Computed values

Ta2O5 (Cmmm)
functional: GGA-PBE
remark: doubtful
wavenumber of the lowest-lying optical phonon at the Brillouin zone centre (negative if imaginary): -27.36 cm⁻¹

MoTe2, sheet, +4.5% uniaxial strain in its plane, at right angles to a shortest lattice vector
functional: r²SCAN
valence band maximum below the vacuum level: 5.12 eV